Computed values

r²SCAN+U predicts that tetragonal Ba2Fe2O5 [I4/mmm, No. 139] has a density of 5.89 g/cm³.